Computed values

At the DFT (PBEsol) level, a neutral Sc vacancy in monoclinic Hf3Sc2YN6 (C2/m) (supercell size: 36 atoms, reference: pure elements) (remark: doubtful) shows an E_f of 4.06 eV.